First-principles data

1. CH3I* dissociation to CH3* + I* at the (111) surface of iridium: rev-vdW-DF2 (remark: not checked against measurements) surface reaction energy ΔE, each adsorbate in its own cell -1.36 eV
2. bare Pnma-NiSi(010) (shortest cell edge along b), C atom (bonded to 3 H and N; one of 6 alike) of intact adsorbed SiH(NMe2)3, surface coverage 0.89 nm⁻²: r2SCAN+rVV10 (remark: the thin slab distorts; the surface is metastable, as it has a lower form; at best metastable, as a reacted form is lower) smallest bonded C–H distance 1.09 Å, longest C-H bond distance 1.10 Å, r(C-N) 1.45 Å, z − z(top heavy atom of the adsorbate-free surface) 4.9 Å
3. InGaZnO4 (amorphous, quench rate = 3 K/ps), Zn atom (bonded to 4 O at 1.90 to 2.27 Å), defect-free, melt-quenched sample 7: r²SCAN (remark: such values missed their lab check; a learned potential made the glass) ⁶⁷Zn NQCC (C_Q) 42.4 MHz, η (EFG) 0.62
4. one Pt atom on free-standing pristine graphene: r2SCAN+rVV10 (remark: not checked against measurements) penetration barrier through the sheet from the landing site 9.12 eV
5. isolated neutral Zn–Br atom pair, lowest electronic state identified: scalar-relativistic r2SCAN highest occupied molecular orbital (HOMO) energy at r = 0.25 Å -1.72 eV, highest occupied molecular orbital (HOMO) energy at r = 0.3 Å -2.32 eV, highest occupied molecular orbital (HOMO) energy at r = 0.35 Å -3.09 eV, highest occupied molecular orbital (HOMO) energy at r = 0.4 Å -4.35 eV, highest occupied molecular orbital (HOMO) energy at r = 0.45 Å -4.65 eV, highest occupied molecular orbital (HOMO) energy at r = 0.5 Å -3.25 eV
6. wurtzite InN [P63mc], Ta on In's site: r2SCAN with HSE06 band edges + a hydrogenic model with r2SCAN's band mass (remark: an unsure finite-size correction; spin-orbit coupling matters here, and is left out; less sure for a partly filled d or f shell; this method missed its lab check) (2+/+) charge transition level above the VBM 0.66 eV, (2+/+) charge transition level below the CBM 0.02 eV, (+/0) charge transition level above the VBM 0.67 eV, (+/0) charge transition level below the CBM 0.01 eV
7. (Ga, Ta):ZrO2, antipolar orthorhombic Pbca, Ga/(all cations) = 3.12%, Ta/(all cations) = 3.12%, zero external stress, random alloy modelled by one Zr30GaTaO64 SQS: r2SCAN+rVV10 (remark: not checked against measurements) smallest pseudocubic lattice constant 5.022 Å, bpc (apc ≤ bpc ≤ cpc) 5.072 Å, maximum pseudocubic lattice parameter 5.243 Å
8. a-SiO2, reaction Si-O + CH3OH → Si-OCH3 + H-O of one molecule with one Si-O bond, single 1.64 Å bond picked for low TS energy, attacked Si 4-fold coordinated by O, leaving O 2-fold coordinated by Si, bond angle at that O 128°: r2SCAN on r2SCAN+rVV10 geometries (remark: the same calculation in r2SCAN+rVV10 missed its lab check on reaction energies; a learned potential made the glass) reaction energy relative to the gas-phase molecule and the pristine glass (negative = exothermic) -0.40 eV
9. cyclo[CCHCHCHCHCH] adsorbed on Mo(321): RPBE//rev-vdW-DF2 (remark: the same calculation in rev-vdW-DF2 missed its lab check) reaction energy of formation from gaseous CH4 and gaseous H2 6.72 eV
10. Ce-doped tetragonal ZrO2 (P42/nmc) with 25% of the cation sites substituted, zero external stress, random alloy modelled by one Zr24Ce8O64 SQS: r2SCAN+rVV10 (remark: not checked against measurements) calculated electronic band gap (counting any defect levels) 2.46 eV
11. pseudomorphic Ge on Si(001), Ge atom (bonded to 4 Ge at 2.42 Å; 8.0 Å into the Ge from the interface) in a stack: HSE06 ΔSCF (remark: atoms' shifts narrowly missed their lab check; one small model of the interface) Ge 2p XPS peak shift towards higher binding energy from the average position inside the elemental germanium 0.00 eV
12. CH3C(CH2)N* fragmentation step giving CH3CN* + CH2* on an Cu(111) slab: optB88-vdW//rev-vdW-DF2 (remark: the same calculation in rev-vdW-DF2 missed its lab check) forward activation barrier from the adsorbed reactant 1.46 eV
13. HfZrO4 [Pc], vacancy of Zr, net spin 0 μB at charge -2 and 1 μB at charge -3, in a metastable form at charge -2: HISS (remark: a lower electronic state was found; one charge is never the lowest (negative U); from an extrapolated curve; such values missed their lab check) Franck–Condon shift dFC in charge state -3, from the geometry of charge state -2 5.21 eV
14. TiSi2 [Fddd], Si_Ti defect, a < b < c axis setting: r2SCAN + dilute-defect thermodynamics with r2SCAN vibrations (remark: not checked against measurements) log10 of the equilibrium defect concentration per lattice site at 400 °C in the stoichiometric crystal -20.6, log10 of the equilibrium defect site fraction (per lattice site) at 400 °C, 0.2 at.% Si excess -2.7, log10 of the equilibrium defect site fraction (per lattice site) at 400 °C, 0.2 at.% Ti excess -34.3
15. CH2CO* dissociation to CHCO* + H* at the (10-15) surface of ruthenium: rev-vdW-DF2 (remark: not checked against measurements) surface reaction energy ΔE, each adsorbate in its own cell -0.35 eV
16. hydroxylated (-111) surface of monoclinic ZrO2 with 4.5 bridging OH groups per nm², surface Zr atom (bonded to 7 O; 1.6 Å below the adsorbate-free surface's top heavy atom) beside reacted HCOOH (split into CHO2 (on Zr) and H (on O)), surface coverage 0.75 nm⁻²: PBEsol ΔSCF on r2SCAN+rVV10 geometries (remark: its lab check passed, but had no case like this; its calibration, in a metal, may not carry over; other products may be lower; less sure for a transition metal in a compound) zirconium 3d5/2 ionisation energy referred to the adsorbate-free surface's vacuum level after calibration against a single measured line 185.58 eV
17. substitutional Co on Si sites at the CoSi(001)/TiN(111) interface (B20 CoSi, Ti-terminated TiN), one antisite in an interface area of 1.15 nm², surface-cell ratio 6:15, relative rotation 0°, mismatch accommodated in TiN (1.5%, -2.4%): PBEsol (remark: the same calculation in r2SCAN missed its lab check; an idealized interface, with no sites tried inside the TiN; the interface was relaxed in a higher electronic state; the conductor would break within itself first) Rice–Wang change in the work of separation per antisite atom on the TiN fracture surface (negative if embrittling) 2.29 eV
18. gaseous Zr(MeCp)2Me, name: methylbis(methylcyclopentadienyl)zirconium: ωB97M-V//ωB97X-D3(BJ) (remark: not checked against measurements; a ground state's spin is unsure) electron affinity E(optimized neutral) − E(optimized anion) 0.19 eV, vertical photodetachment energy of the anion 0.26 eV
19. β-Si3N4 (0001) surface with NH2 and NH densities of 6.0 and 6.0 nm⁻², respectively, reaction Hf-N-H* + TaCl5 → Hf-N-TaCl4* + HCl (next cycle's ligand exchange; following N-H* + HfCl4 → N-HfCl3* + HCl and then N-HfCl3* + NH3 → N-HfCl2(NH2)* + HCl and then N-HfCl2(NH2)* + NH3 → N-HfCl(NH2)2* + HCl and then N-HfCl(NH2)2* + NH3 → N-Hf(NH2)3* + HCl; the grafted Hf is bonded to one N and two NH2 of the surface), lateral cell area of 1.50 nm²: HSE06-D3(BJ)//r2SCAN+rVV10 (remark: r2SCAN+rVV10 missed its lab check on barriers; a higher saddle may lie on the way) transition state energy with respect to the isolated reactants -2.12 eV, reverse activation energy from the adsorbed products 0.69 eV
20. baddeleyite-type HfO2, W_Hf defect, charge +1, spin 1/2, about C1 symmetry, nucleus: W with 7 O at 1.91 to 2.21 Å, part of the defect and with the most spin: DD-PBE0 on HSE06 geometries (remark: transition-metal guests' couplings missed their lab check; the orbital term is left out, and may be large; the isotropic part lacks core polarization) anisotropic ¹⁸³W hyperfine coupling constant b (A∥ = a + 2b) 37.4 MHz
21. CsCl-type NiAl(110) with one surface Ni vacancy per cell, surface unit cell of area 93 Å²: LAK + Boltzmann transport (remark: the same calculation in r2SCAN missed its lab check on pure metals) diffuse scattering fraction 1 - p (0 for specular scattering) 0.403, dρ/d(1/t) per surface in the thick-film limit, averaged over transport directions 5.61 μΩ cm nm, (ρ_film − ρ0)·t/2 for a thick film with two identical surfaces, j ∥ [001] 5.30 μΩ cm nm, (ρ_film − ρ0)·t/2 for a thick film with two identical surfaces, j ∥ [1-10] 5.91 μΩ cm nm, cross section for diffuse scattering per defect 16.4 Å², Δ(ρt)/nd with nd in nm⁻² (clean surface as reference) 2.29 μΩ cm nm
22. e + AlH(NCO) → NCO + AlH+ + 2e (dissociative ionization, gas phase): B2GP-PLYP-D3(BJ)//ωB97X-D3(BJ) (remark: not checked against measurements) 0 K thermochemical threshold energy 12.07 eV
23. Si2N2O [Cmc2_1], N_O defect, charge 0, spin 1/2, about Cs symmetry, nucleus: O with 2 Si at 1.62 Å, 5.19 Å from the atom with the most spin, mean of 2 alike: DD-PBE0 on HSE06 geometries ¹⁷O isotropic hyperfine coupling constant -2.23 MHz, ¹⁷O axial hyperfine parameter b with A∥ = a + 2b -0.37 MHz, ¹⁷O quadrupole coupling constant -5.35 MHz, Voronoi spin population of the atom 0.002 electrons
24. the aqueous cleavage of the Si-O bond of Si(OSiH3)2(OCH3)-OSiH3 (a cluster model of SiO2) by HF, 3 further explicit waters, etchant at 1 mol/L, associative path: ωB97M-V/C-PCM//B3LYP-D4 (remark: this method missed its lab check; in ωB97M-V/SMD it lies below a neighboring minimum, so is no barrier from that side) TS2 free energy referenced to the free reactants (H-transfer step, T = 25 °C) 50.7 kJ mol⁻¹, free energy at 25 °C of the third activated complex (cleavage of the Si-O bond) with the separated reactants taken as zero 45.6 kJ mol⁻¹